| Formula | Space group | Case | Theory | Remark | Surface energy [J/m2] |
|---|---|---|---|---|---|
| monoclinic Ti4CO5 | C2/m | (401)-oriented surface | r2SCAN | - | 1.10 |
| rhombohedral Pt2La3 | R-3 | (11-20)-oriented surface | r2SCAN | - | 0.83 |
| tetragonal Hf5C4O | I4/m | (310)-oriented surface | r2SCAN | - | 1.84 |
| hexagonal HfNi2Sb | P63/mmc | (10-11)-oriented surface, no spin | r2SCAN | - | 1.76 |
| Ge3Te2Se | P3m1 | (0001) surface | r2SCAN+rVV10 | may be polar | 0.38 |
| rhombohedral Co9Hf2Tb | R-3m | (01-15)-oriented surface | r2SCAN | - | 2.28 |
| Zr5Te4 | I4/m | (210) surface | r2SCAN | - | 0.63 |
| ScMg3Au2 | Pmc21 | (010) surface | r2SCAN | - | 0.98 |
| tetragonal GaAg2TlTe4 | I-4 | (101)-oriented surface | r2SCAN+rVV10 | may be polar | 0.45 |
| triclinic SnTi7O16 | P1 | (01-2)-oriented surface | r2SCAN | - | 1.11 |
| tetragonal Ga2Fe5Si | P4/mmm | (111)-oriented surface | r2SCAN | - | 1.82 |
| monoclinic BiSb15Br48 | Cm | (001)-oriented surface | r2SCAN+rVV10 | - | 0.14 |
| orthorhombic PtFe5 | Cmmm | (112)-oriented surface | r2SCAN | - | 2.55 |
| monoclinic Sn3Na4S8 | C2/c | (110)-oriented surface | r2SCAN | - | 0.25 |
| orthorhombic RhDyO3 | - | (100)-oriented surface | r2SCAN | - | 1.87 |
| trigonal V2C | P-3m1 | (01-11)-oriented surface | r2SCAN+rVV10 | - | 2.95 |